Computed values

Ge5Si (Imm2, orthorhombic), (010) slab, 18.2 Å layer with hydrogen surface passivation; r2SCAN; centre-to-centre vertical distance between the film's highest and lowest atoms other than hydrogen 15.86 Å; closest contact distance among atoms other than hydrogen 2.389 Å
L12-ordered AgAu3; r2SCAN+rVV10; density of electronic states g(E) within roughly 0.4 eV on either side of the Fermi level 0.259 states/eV per atom; G_Hill 27.50 GPa; Hill Young's modulus E_H 77.86 GPa; ΔH_mix from the Fm-3m end members Ag and Au -57.64 meV atom⁻¹